According to PET-OMAD-S (machine-learned potential), a (1 1 0) slab of NbAlC (space group P4/nmm) (4.4 Å film) has a specific surface energy of 1.47 J/m².
At the DFT (PBEsol) level, a (0 1 0) slab of plutonium (space group Fddd) (6.9 Å film) shows a specific surface energy of 2.43 J/m².